DFT results

MoZrSi [Pnma] by DFT (LDA) → shear modulus 108 GPa, Young's modulus 274 GPa